## SiGe (P3m1)
DFT-PBEsol results
volume per atom: 21.2 Å^3/atom